DFT results

Ta3S5 in P1 / r2SCAN / closest Ta–S contact distance 2.35 angstrom
cubic LaCa3P3 in P213, cubic / r2SCAN / closest Ca–P contact distance 2.87 angstrom / closest La–P contact distance 2.89 angstrom
perovskite manganese titanate / r²SCAN+U / closest Ti–O contact distance 1.96 angstrom / closest Mn–O contact distance 2.12 angstrom
alpha-praseodymium metaborate / r2SCAN / closest B–O contact distance 1.33 angstrom / closest Pr–O contact distance 2.40 angstrom
tetragonal lithium indium oxide in I41/amd, tetragonal / r2SCAN / closest In–O contact distance 2.17 angstrom / closest Li–O contact distance 2.17 angstrom
orthorhombic rubidium chromate in Pnma, orthorhombic / r2SCAN / closest Cr–O contact distance 1.64 angstrom / closest Rb–O contact distance 2.84 angstrom
durangite (NaAlAsO4F) / r2SCAN / closest As–O contact distance 1.68 angstrom / closest Al–F contact distance 1.84 angstrom / closest Na–F contact distance 2.23 angstrom
MoMn2P12 in C2/c / r2SCAN / closest Mn–P contact distance 2.18 angstrom / shortest P–P distance 2.19 angstrom / closest Mo–P contact distance 2.48 angstrom
hexagonal SrBaAs2 in P-62m, hexagonal / r²SCAN+rVV10 / shortest As–As distance 2.45 angstrom / closest Ba–As contact distance 3.24 angstrom / closest Sr–As contact distance 3.25 angstrom
6R-tantalum diselenide in R3m, rhombohedral / r²SCAN+rVV10 / closest Ta–Se contact distance 2.59 angstrom
triclinic SrH4P2O6 in P-1, triclinic / r²SCAN+rVV10 / closest H–O contact distance 0.99 angstrom / closest H–P contact distance 1.40 angstrom / closest P–O contact distance 1.50 angstrom / closest Sr–O contact distance 2.49 angstrom
Ba3SrIrO6 in R-3c / r2SCAN / closest Ir–O contact distance 2.07 angstrom / closest Sr–O contact distance 2.47 angstrom / closest Ba–O contact distance 2.74 angstrom
orthorhombic perovskite barium metaplumbate / r2SCAN / closest Pb–O contact distance 2.17 angstrom / closest Ba–O contact distance 2.69 angstrom
orthorhombic ScTeS in Cmcm, orthorhombic / r²SCAN+rVV10 / closest Sc–S contact distance 2.57 angstrom / shortest Te–Te distance 2.85 angstrom
rhombohedral Cr3AlMg2S8 in R-3m, rhombohedral / r2SCAN / closest Al–S contact distance 2.42 angstrom / closest Mg–S contact distance 2.42 angstrom / closest Cr–S contact distance 2.43 angstrom
BiCo2BP2O10 in P21/m / r²SCAN+U / closest B–O contact distance 1.45 angstrom / closest P–O contact distance 1.52 angstrom / closest Co–O contact distance 2.07 angstrom / closest Bi–O contact distance 2.15 angstrom
triclinic BiAgP2S6 in P-1, triclinic / r²SCAN+rVV10 / closest P–S contact distance 2.00 angstrom / closest Ag–S contact distance 2.55 angstrom / closest Bi–S contact distance 2.80 angstrom
hexagonal Hg3AsS4Cl in P63mc, hexagonal / r²SCAN+rVV10 / closest As–S contact distance 2.28 angstrom / closest Hg–S contact distance 2.46 angstrom / closest Hg–Cl contact distance 2.95 angstrom
6H-Ru2CaBa3O9 / r2SCAN / closest Ru–O contact distance 1.88 angstrom / closest Ca–O contact distance 2.24 angstrom / closest Ba–O contact distance 2.93 angstrom
monoclinic lead titanate in P21/m, monoclinic / r2SCAN / closest Ti–O contact distance 1.76 angstrom / closest Pb–O contact distance 2.24 angstrom
tetragonal Au3Cs5H in I4/mcm, tetragonal / r2SCAN / shortest Au–Au distance 2.87 angstrom / closest Cs–H contact distance 2.91 angstrom / closest Cs–Au contact distance 3.71 angstrom
tetragonal Cu2KSe2 in I4/mmm, tetragonal / r2SCAN / closest Cu–Se contact distance 2.45 angstrom / closest K–Se contact distance 3.43 angstrom
triclinic V2OF5 in P1, triclinic / r²SCAN+U / closest V–O contact distance 1.64 angstrom / closest V–F contact distance 1.91 angstrom
BaSrCu2Se2F2 in P4mm / r2SCAN / closest Sr–F contact distance 2.48 angstrom / closest Cu–Se contact distance 2.51 angstrom / closest Ba–F contact distance 2.63 angstrom